DFT results

an isolated Ca⁰–Rb⁰ atom pair (best candidate found for the electronic ground state) was studied in scalar-relativistic r²SCAN, where its highest occupied orbital energy (0.25 Å apart) equals -2.73 eV, its highest occupied orbital energy (0.3 Å apart) equals -2.63 eV, its highest occupied orbital energy (0.35 Å apart) equals -2.57 eV, its highest occupied orbital energy (0.4 Å apart) equals -2.95 eV, its highest occupied orbital energy (0.45 Å apart) equals -2.80 eV and its highest occupied orbital energy (0.5 Å apart) equals -2.74 eV.